Relaxed structures from a DFT study of a free-standing 1.2 nm diameter [110] nanowire of RhAl (Pm-3m); 36 atoms per repeat

They can include metastable forms, forms that only their symmetry keeps from distorting, and reference structures, such as a clean host or a free molecule. Many lattices were held, and may come from another functional.

A wire (18 Al and 18 Rh atoms, spin-polarized), relaxed in r2SCAN:
36
Lattice="4.2107 0 0 0 22.2 0 0 -11.1 19.2258" pbc="T F F"
Al 0 3.288 4.624
Al 2.105 5.55 4.588
Al 0 7.812 4.624
Rh 2.105 3.486 5.869
Rh 0 5.55 5.862
Rh 2.105 7.614 5.869
Rh 0 1.424 6.095
Rh 0 9.676 6.095
Al 2.105 1.304 7.385
Al 0 3.42 7.422
Al 2.105 5.55 7.378
Al 0 7.68 7.422
Al 2.105 9.796 7.385
Rh 0 5.55 8.846
Rh 0 1.407 8.946
Rh 2.105 3.476 8.865
Rh 2.105 7.624 8.865
Rh 0 9.693 8.946
Al 2.105 1.281 10.333
Al 0 3.447 10.343
Al 2.105 5.55 10.321
Al 0 7.653 10.343
Al 2.105 9.819 10.333
Rh 0 1.448 11.845
Rh 2.105 3.505 11.772
Rh 0 5.55 11.788
Rh 2.105 7.595 11.772
Rh 0 9.651 11.845
Al 2.105 1.455 13.191
Al 2.105 9.645 13.191
Al 0 3.438 13.349
Al 0 7.662 13.349
Al 2.105 5.55 13.36
Rh 2.105 3.41 14.596
Rh 0 5.55 14.65
Rh 2.105 7.69 14.596
